At the rev-vdW-DF2 on r²SCAN+rVV10 geometries level, the reaction Si-N + H2O → Si-OH + H-N of one molecule with one Si-N bond in a-SiCN:H (39 at.% H, Si₃₆N₂₂C₂₈H₅₄) (cleavage of one 1.75 Å bond selected for a low-lying TS, attacked Si coordinated to 1 H and 3 N, departing N to 3 Si at 113° and 122° relative to the cleaved bond) (remark: barely checked against measurements; the glass is a bond-switching model; probably about 0.2 eV too low, to judge by coupled cluster on molecules; the highest of 2 saddles) shows an E(TS) − E(free molecule) − E(empty glass) of 0.50 eV and an ETS − E(lowest state of the molecule beside the bond) of 0.84 eV.
At the harmonic transition-state theory on r²SCAN+rVV10//rev-vdW-DF2 level, the reaction Ta((CH3)3CN)(N(CH3)2)2(NH)* → Ta((CH3)3CN)(N(CH3)2)2N* + H* on N-terminated ε-TaN(10-11) (remark: the same calculation in rev-vdW-DF2 missed its lab check on barriers) shows a 200 °C forward rate constant, log10(k/s⁻¹) of 4.1, a 300 °C forward rate constant, log10(k/s⁻¹) of 5.5, a 400 °C forward rate constant, log10(k/s⁻¹) of 6.4 and a lg(k_rev/s⁻¹) at 300 °C, site-normalised, unit coverages of -4.1.
At the transition-state theory on optB88-vdW//r²SCAN+rVV10 level, the reaction [S]* + Mo(PhEt)2 → [S]Mo(PhEt)* + PhEt (Mo(PhEt)2 = bis(ethylbenzene)molybdenum) at a full inhibitor layer of butanethiol (bound by BuSH → C4H9* + S* + ½ H2; 2.7 per nm²) on bare W(110) surface (surface cell area 1.48 nm², p = 10 Pa) (remark: not checked against measurements; a structure isn't fully relaxed; from a constrained structure, not a true saddle; with estimated vibrations) shows a lg(r_net / s⁻¹) per site, competing pathways excluded, T = 150 °C of -15.0, a lg(r_net / s⁻¹) per site, competing pathways excluded, T = 250 °C of -12.7 and a lg(r_net / s⁻¹) per site, competing pathways excluded, T = 350 °C of -11.1.
At the scalar-relativistic ωB97M-V level, a single gas-phase pair of neutral O and In atoms (classical trajectories on the repulsive branch of the lowest potential curve found, at the stated c.m. energy) (remark: not checked against measurements) shows a momentum transfer cross-section σmt at a collision energy of 100 eV of 2.99 Å², a momentum transfer cross-section σmt at a collision energy of 300 eV of 1.75 Å², a momentum transfer cross-section σmt at a collision energy of 1000 eV of 0.874 Å² and a momentum transfer cross-section σmt at a collision energy of 3000 eV of 0.398 Å².
According to r²SCAN+rVV10, wz-AlN:Ga,Y with 16.7% Ga and 16.7% Y as percentages of all cation sites (σ = 0, single SQS configuration, Al₃₂Ga₈Y₈N₄₈) has a mean Born effective charge of nitrogen at right angles to the c axis of -2.70 e and a mean Z*∥(N), parallel to c of -2.82 e.
According to ωB97M-V//r²SCAN+rVV10, the reaction O-[C3H9Si]* + SiH2(NEt2)2 → O-SiH2(NEt2)* + [C3H9Si]NEt2 (SiH2(NEt2)2 = bis(diethylamino)silane) at a full inhibitor layer of (dimethylamino)trimethylsilane (bound by SiMe3(NMe2) + H* → SiC3H9* + C2H7N; 2.8 per nm²), less one molecule per cell, on a-SiO₂ with an OH site density of 4.1 sites/nm² (1.45 nm² surface unit cell) (remark: not checked against measurements; one patch of a glass that a learned potential made; the slab has a lower form) has a reaction energy from the separated reactants to the adsorbed products of 0.02 eV and an E(separated products) − E(separated reactants) of 0.08 eV.
According to r²SCAN+rVV10, SiH3(NiPr2) adsorbed on bare monoclinic HfO2(-111) (coverage 0.76 per nm², intact) (remark: at best metastable, as a reacted form is lower in r2SCAN+rVV10) has an adsorbate charge state from Bader charge analysis (net charge, electron gain negative) of 0.15 e and an E_vac(after adsorption) − E_vac(before adsorption) of -0.31 eV.
According to PBE0-D3(BJ)/SMD//B3LYP-D4 with 12 explicit outer waters, the aqueous equilibrium [Ni(NH3)5(H2O)]²⁺ + NH3 ⇌ [Ni(NH3)6]²⁺ + H2O (remark: the same calculation in ωB97M-V/SMD missed its lab check; the method's mean absolute error on like measurements is 2.2 log units) has a decadic logarithm of the complexation constant at 25 °C of -0.7.
At the ωB97X-D3(BJ) level, gaseous Hf(OMe)4(NCMe)⁺ (doublet, cation of: (acetonitrile)tetramethoxohafnium) shows a smallest hafnium–oxygen internuclear separation (central atom to ligand) of 1.906 Å, a maximum centre-to-ligand Hf–O distance of 2.270 Å, a Hf–N distance of 2.298 Å, a smallest ∠(N–Hf–O) of 93 °, a largest N–Hf–O bond angle of 175 ° and a smallest O–Hf–O bond angle of 82 °.
According to scalar-relativistic r²SCAN, an isolated pair of neutral Sr and Te atoms (lowest electronic state found, the interaction energy over the bare nuclei's repulsion) (remark: not checked against measurements) has a screening function at an interatomic distance of 0.7 Å of 0.0245, a screening function at an interatomic distance of 0.8 Å of 0.0169, a screening function at an interatomic distance of 0.9 Å of 0.0120, a screening function at an interatomic distance of 1 Å of 0.00879, a screening function at an interatomic distance of 1.1 Å of 0.00658 and a screening function at an interatomic distance of 1.2 Å of 0.00497.
According to DD-PBE0, F occupying the oxygen site in amorphous 1:1:2 In-Ga-Zn oxide (fourfold O site in the pristine host with Zn at 1.97 Å and In at 2.12, 2.17 and 2.30 Å, EF = EC, ½F₂ and ½O₂ as references) (remark: a learned potential made the glass; not checked against measurements; one site in one model) has a defect formation energy, q = +1 of -0.09 eV.
According to DD-r²SCAN, gold at the gallium position in ZnGaInO₄ [P2/m] (cation-ordered structure, total magnetic moment 1 μB for q = +1 and 0 μB for q = 0) has a (+1/0) defect level above the top of the valence band of 1.23 eV and a (+1/0) defect level below the bottom of the conduction band of 2.85 eV.
At the PBE0-D3(BJ) on r²SCAN+rVV10 geometries level, the reaction Si-CH3 + HF → Si-F + CH4 of one molecule with one Si-CH3 bond in amorphous carbon-doped silicon oxide (SiCOH) with a methyl/Si molar ratio of one third (represented by Si₃₀C₁₀O₅₅H₃₀) (scission of a representative 1.83 Å bond, with 3 O and 1 C around the attacked silicon and 3 H and 1 Si around the leaving carbon, whose other bonds lie 110°, 111° and 112° from it) (remark: not checked against measurements; the glass is a bond-switching model) shows an energy of the unreacted molecule adjacent to the bond vs. the isolated molecule and guest-free glass of -0.41 eV.
At the PBEsol on HSE06 geometries level, an N dangling bond (backed by two Si) (charge 0; spin moment 1 μB; 3.3 Å into the amorphous Si3N4 from the interface at the metal face (0001) of Al0.25Ga0.75N; nearest its centre are N at 0.0 Å, Si at 1.7 Å and Si at 1.7 Å) in a stack of Si₃N₄ on polar Al₀.₂₅Ga₀.₇₅N surfaces (remark: atoms' shifts narrowly missed their lab check; one small model of the interface) shows an initial-state contribution to the defect-induced N 1s binding-energy shift ΔEB of an individual atom 2.8 Å from the defect center (algebraically lower of 2 distinct shifts at that distance) of -0.05 eV, a defect-induced N 1s XPS binding energy shift in the initial-state approximation for the one atom of the higher-valued of 2 types located 2.8 Å from the center of the defect of 0.01 eV, an initial-state contribution to the defect-induced N 1s binding-energy shift ΔEB of an individual atom 3.1 Å from the defect center (algebraically lower of 2 distinct shifts at that distance) of -0.05 eV, a defect-induced N 1s XPS binding energy shift in the initial-state approximation for the one atom of the higher-valued of 2 types located 3.1 Å from the center of the defect of 0.03 eV, a defect-induced initial-state N 1s CLS of a single atom at 3.2 Å from the centre of the defect of -0.23 eV and an initial-state ΔBE(Si 2p) due to the defect (avg. of 2 atoms, 3.4 Å from defect center) of 0.01 eV.
At the RPBE//rev-vdW-DF2 level, adsorbed AlCl on the (110) surface of molybdenum (1.12 nm² surface supercell) (remark: not checked against measurements; at best metastable in rev-vdW-DF2; lies above a mixture of thinner and denser layers in rev-vdW-DF2) shows a coverage-averaged adsorption energy at 5.3/nm², per adsorbate, negative when stable of -2.43 eV.
At the ωB97M-V//ωB97X-D3(BJ) level, the gas-phase dissociative electron attachment e⁻ + MgCl(NEt2) → MgCl⁻ + NEt2 (remark: not checked against measurements) shows a thermochemical reaction threshold ΔE(0 K) of 1.43 eV.
According to r²SCAN+rVV10 with HSE06 band edges, zinc at an interstitial site in wurtzite CdSe [P6₃mc] (remark: a further charge may be stable; a lower state may be missing) has a lowest stable defect charge state of 0.00 e.
According to DD-PBE0, interstitial molecular O₂ in amorphous indium zinc oxide (In:Zn = 1:3) (cavity-adjacent position occupied in the 0 charge state by spin-triplet O₂, both O atoms uncoordinated by metal) (remark: a learned potential made the glass; not checked against measurements, and a related check on crystals missed; one site in one model) has a (0/-2) defect level below the bottom of the conduction band of 0.64 eV, a (0/-1) defect level below the bottom of the conduction band of 0.61 eV and a (-1/-2) defect level below the bottom of the conduction band of 0.67 eV.
At the transition-state theory on HSE06-D3(BJ)//r²SCAN+rVV10 level, the reaction N-H* + HfCl4 → N-HfCl3* + HCl at a full inhibitor layer of dichlorodimethylsilane (bound by SiMe2Cl2 + H* → SiC2H6Cl* + HCl; 2.6 per nm²) on a-Si₃N₄ slab terminated by NH₂ (4.3 nm⁻²) and NH (4.3 nm⁻²) (surface cell area 1.16 nm², p = 10 Pa) (remark: not checked against measurements; its edge-sharing tetrahedra may be unusually reactive; one patch of a glass that a learned potential made; the slab has a lower form; with estimated vibrations) shows a lg(r_net / s⁻¹) per site, competing pathways excluded, T = 150 °C of -7.4, a lg(r_net / s⁻¹) per site, competing pathways excluded, T = 250 °C of -6.5 and a lg(r_net / s⁻¹) per site, competing pathways excluded, T = 350 °C of -5.8.
At the RPBE-D3//r²SCAN+rVV10 level, O adsorbed on the clean m-WO₃(001) surface (coverage of 0.92 nm⁻²) (remark: not checked against measurements) shows a ΔE_ads (negative means binding) of -1.66 eV and an Ead referenced to 0.5 O₂ of 1.23 eV.
According to r²SCAN-D4//ωB97X-D3(BJ), the gas-phase dissociation OsCp2 → OsCp + Cp (remark: not checked against measurements; a structure keeps a stray imaginary mode) has a D_0 of 6.49 eV.
At the ωB97X-D3(BJ) level, gaseous InH(OH) (name: hydrido(hydroxo)indium) shows a Hirshfeld charge on In of 0.43 e, a Hirshfeld partial charge on the terminal hydrogen bound to the central indium of -0.12 e, a charge on the hydroxy group from Hirshfeld population analysis of -0.31 e, a Hirshfeld spin on In of 0.70, a Hirshfeld ρs of the terminal H at the central In of 0.18 and a Hirshfeld ρs(OH ligand) of 0.12.
At the r²SCAN+rVV10 level, a metal-ferroelectric-metal stack of (001)-oriented P4mm PbTiO₃ and Pt(001) electrodes at zero bias (17 cation planes thick, ending in TiO2, fcc Pt strained to fit the film, abrupt single-domain model, with Hf in place of all the outermost cations at its top interface, polarized away from the top interface) (remark: not checked against measurements) shows an internal electric field along the film normal (positive along the polarization) of -0.1 MV/cm.
According to rev-vdW-DF2, NMe3 adsorbed on bare RuO2(110) (associative (non-dissociative) adsorption at 0.85 nm⁻²) has a min. d(N–Ru), adsorbate N to surface Ru of 2.30 Å.